First-principles data

Crystal; Space group; Method; Remark; E_mix (ref. SnSiO4 and SnGeO4, both Pc) [meV per atom]
Sn2SiGeO8; P1; PBEsol+D3(BJ); doubtful: it includes the strain energy of another functional's geometry; 3.357